Calculations on double perovskite MgLa2GeO6 ((0001) in-plane biaxial strain of -3%) with r2SCAN yield an effective mass of electrons of 1.05 m₀.
With optB88-vdW, we obtain for the Nb-Cr compound Nb3Cr (Immm) (remark: doubtful: it includes the strain energy of another functional's geometry) an energy difference ΔE with respect to the C2/m phase of -0.54 meV per atom.
Calculations on MgHfPb2O6 (magnesium hafnium lead oxide) (F-43m) with r2SCAN (remark: doubtful) yield a reciprocal of the direction-averaged inverse hole effective mass of 1.635 m₀.
With r2SCAN, we obtain for AgCu2MnSe4 (silver copper manganese selenide) (Fmm2) an electronic density of states near the Fermi level (within about 0.4 eV) of 0.651 states/eV per atom, a spin polarization near the Fermi level of 27.89 % and a largest single-site spin moment (m_max) of 3.719 Bohr magnetons.